Computed values

With HSE06-D3(BJ)//r2SCAN+rVV10, we obtain for the reaction O-AlMe(OiPr)* + NH2 → O-Al(OiPr)(CH2)* + NH3 (hydrogen abstraction by a radical; following O-H* + AlMe2(OiPr) → O-AlMe(OiPr)* + CH4; the grafted Al is bonded to one O and one OH of the surface) on α-cristobalite SiO2(101) with 4.9 single silanols per nm² (1.63 nm² cell) (remark: not checked against measurements) an energy change on reactant adsorption (adsorbed minus separated) of -0.75 eV.